{"compound": "Mg3Pd6Sn", "space_group": "P4/mmm", "method": "PBEsol", "resistivity of a square wire of width 8 nm at 300 K [micro-ohm cm]": 39.2}
{"compound": "YSiHBrF3", "space_group": "P2/m", "method": "an independent-particle absorption spectrum (r2SCAN, shifted to HSE06's gap)", "calculated absorption onset relative to the band gap [eV]": 0.00, "Δn at 589 nm": 0.292, "589 nm refractive index": 1.76}
{"compound": "HoScB4", "space_group": "P6/mmm", "method": "r2SCAN", "ρ(300 K) for 8 nm × 8 nm wire from r2SCAN [micro-ohm cm]": 24.3}
{"compound": "Ba4PdAs2", "space_group": "Cc", "method": "Boltzmann equation in r2SCAN+rVV10", "coherence fraction κC/(κP + κC) at 300 K from r2SCAN BTE calculations [%]": 17.79, "lattice thermal conductivity anisotropy ratio κ_max/κ_min at 300 K (BTE, r2SCAN)": 1.11, "minimum over directions of the lattice thermal conductivity κl at 300 K from r2SCAN Boltzmann transport [W/(m K)]": 0.83, "average phonon linewidth-to-frequency ratio at 300 K from the Boltzmann transport equation with r2SCAN [%]": 2.45, "directionally averaged lattice thermal conductivity κL at 300 K from the r2SCAN phonon BTE [W/(m K)]": 0.87}